Calculated properties

compound & space group & case & functional & remark & result \\
\hline
amorphous In2O3 & - & O atom (bonded to 3 In; 2.98 Å from the defect) at an O vacancy with one H 3.8 Å away (charge -1; as H on metal; the missing O was bonded to 3 In; the metals nearest to the vacant site are In at 1.8 Å, In at 1.9 Å, In at 2.2 Å, In at 3.5 Å and In at 3.5 Å) & r²SCAN & not checked against measurements; a learned potential made the glass; it may ionize in a larger cell; metals trap two of the electrons, and in HSE06 such forms are almost never as stable as charge +1; without the cell's charged background, about 0.2 eV higher per unit of positive charge; with the core hole its sign may differ & initial-state O 1s core-level binding energy shift relative to the O average in the defect-free film -0.37 eV; ΔEB(O 1s, initial state) with respect to the same site in the defect-free cell -0.27 eV \\
gaseous La(NH2)2 & - & name: diamidolanthanum & binary-encounter-Bethe (BEB) theory on G0W0 levels//ωB97X-D3(BJ) & not checked against measurements & total ionization cross section at an incident electron energy of 8 eV 1.93 Å²; total ionization cross section at an incident electron energy of 10 eV 3.14 Å²; total ionization cross section at an incident electron energy of 12 eV 4.44 Å²; total ionization cross section at an incident electron energy of 15 eV 6.27 Å²; total ionization cross section at an incident electron energy of 20 eV 8.70 Å²; total ionization cross section at an incident electron energy of 30 eV 11.4 Å² \\
vapor-phase reaction MeCpPtMe3 + TiCl4 ⟶ MeCpPtMe2Cl + Ti(CH3)Cl3 & - & - & ωB97X-D3(BJ) & - & activation entropy ΔS‡ at 298 K and 1 bar for the singlet pathway from isolated reactants -197.8 J/(mol K); ZPE contribution to ΔH‡ relative to the separated reactants on the singlet surface 2.6 kJ mol⁻¹ \\
zero-bias MIM junction of FE Hf0.5Zr0.5O2(001) (Pca2_1) with Cu(111) on both sides & - & 8 cation layers thick, ordered alloy, fcc Cu strained to match the film, abrupt interfaces, single domain, polarization relative to cubic fluorite & PBEsol on r2SCAN+rVV10 geometries & the same calculation in HSE06 missed its lab check & n-type SBH (polarization into the interface) 2.42 eV; hole barrier height for polarization directed toward the interface 1.63 eV \\
amorphous SiO2 with 4.1 OH per nm² & - & reaction O-H* + O-Sb(NMe2)2* → (O)2Sb(NMe2)* + HNMe2 (later ligand exchange; following O-H* + Sb(NMe2)3 → O-Sb(NMe2)2* + HNMe2; the grafted Sb is bonded to one O of the surface), 1.45 nm² cell & r2SCAN+rVV10 & may be largely strain; one patch of a glass that a learned potential made & change in the reaction energy on including ZPE, with the products fully separated -0.03 eV \\
aqueous conversion of [Ga(C9H6NO)(H2O)4]²⁺ (octahedral, singlet, ligand bound by 1 phenolic O and 1 ring N) to [Ga(C9H7NO)(OH)(H2O)4]²⁺ (octahedral, singlet, ligand bound by 1 phenolic O, protonated at ring N) & - & balanced by liquid water; ligand, in any protonation state: 8-hydroxyquinolinate & LC-ωPBE-D3(BJ)/SMD//B3LYP-D4 with no outer waters & not checked against measurements & change in standard Gibbs free energy at 25 °C 29.0 kJ mol⁻¹ \\
amorphous indium gallium oxide with an atomic In:Ga ratio of 1:1 & - & H atom (of a hydroxyl; nearest O at 0.966 and 2.39 Å; its O has Ga at 1.90 Å (which has 5 O), In at 2.08 Å (5 O)) at interstitial H (charge +1; as a hydroxyl; nearest metals In at 2.5 Å, Ga at 2.5 Å, Ga at 2.7 Å, Ga at 3.1 Å and Ga at 3.1 Å) & r²SCAN & such values missed their lab check, which had only other elements; a learned potential made the glass; includes a lasting rearrangement of the glass & nuclear quadrupole coupling constant C_Q of ²H 0.297 MHz; quadrupolar asymmetry parameter ηQ 0.05 \\
reaction Al(CH3)* → Al* + CH3* on Al/Rh-terminated RhAl(110) precovered with 5.9 Al(CH3) per nm² & - & lateral cell area: 1.01 nm² & optB88-vdW//rev-vdW-DF2 & the same calculation in rev-vdW-DF2 missed its lab check on clean surfaces' barriers; the barrier may be too high, as the path starts above the reactants' lowest state; the saddle has no imaginary mode on a rigid slab & activation energy (Ea) relative to the adsorbed reactant state 1.89 eV; ΔEa,app (covered − clean), with gas-phase reference states 1.37 eV \\
wurtzite GaN & P63mc & Mn on Ga's site next to interstitial N, charge +1, spin 2, about Cs symmetry, nucleus: N with 1 N at 1.27 Å, 2 Ga at 2.01 Å and 1 Mn at 2.03 Å, part of the defect, 2.03 Å from the atom with the most spin & PBEsol on HSE06 geometries & a state with opposed spins is lower; not HSE06's ground state & ¹⁴N Fermi contact hyperfine constant 3.40 MHz; nitrogen-14 anisotropic hyperfine parameter (A∥ − a)/2 3.40 MHz; e²Qq/h (¹⁴N) -1.79 MHz; Voronoi spin population of the atom 0.233 electrons \\
amorphous indium gallium oxide with an atomic In:Ga ratio of 3:1 & - & In atom (neighbours O at 2.06, 2.13, 2.14 and 2.32 Å; H at 1.95 Å; nearest metal In at 3.33 Å; 1.95 Å from the defect) at interstitial H (charge -1; as H on metal; nearest metals In at 2.0 Å, In at 2.1 Å, In at 2.1 Å, In at 2.4 Å and In at 4.0 Å) & r²SCAN & such values missed their lab check, which had only other elements; a learned potential made the glass; usually not the lowest form at this charge; the sign means little, as η is near 1 & ¹¹⁵In quadrupolar coupling constant C_Q -347 MHz; quadrupolar asymmetry parameter ηQ 0.90 \\
HfZrO4 & Pc & Al on Zr's site next to C on O's site, polar orthorhombic phase, Hf and Zr in alternate (001) planes, charge 0, spin 1/2, on the O site with 1 Hf and 2 Zr at a mean 2.11 Å, about C1 symmetry, nucleus: Al with 3 O at 1.77 to 1.85 Å and 1 C at 1.94 Å, part of the defect, 1.94 Å from the atom with the most spin & PBEsol on HSE06 geometries & - & e²qQ/h of ²⁷Al -18.0 MHz; Voronoi spin population of the atom 0.014 electrons \\
amorphous Ga2O3 & - & O atom (bonded to 3 Ga; 1.60 Å from the defect) at an O vacancy holding two H (charge +2; as one H on metal and a hydroxyl; the missing O was bonded to 3 Ga; nearest metals Ga at 1.7 Å, Ga at 2.1 Å, Ga at 2.9 Å, Ga at 3.3 Å and Ga at 3.4 Å) & LAK on r2SCAN geometries & such values missed their lab check; a learned potential made the glass; the sign means little, as η is near 1 & NQCC C_Q for ¹⁷O -3.69 MHz \\